[r²SCAN] Al2Pd5Fe (No. 55): Fe atomic magnetic moment μ(Fe) = 3.33 μB
[r²SCAN] In2Au4Mg2Ba3 (No. 164): Im ε_inter at ħω = 3 eV = 3.0, Im ε_inter at ħω = 5 eV = 5.7